Computed values

r²SCAN run on Ru substituting for Ni at the coincidence interface of Si-terminated NiSi2(111) with O-terminated α-quartz SiO2(0001), one solute atom per 0.88 nm², matched at 7:4 surface cells, rotated by 19.1°, SiO2 strained by 2.4% and 2.4% (remark: not checked against measurements; an idealized interface, with no sites tried inside the SiO2; the partner has distorted; the conductor would break within itself first; the bare oxygen-rich face may have a lower form) finished: free-surface segregation energy from a substitutional site in bulk NiSi2 (negative if bound) (solute on the NiSi2 fracture surface) = 0.27 eV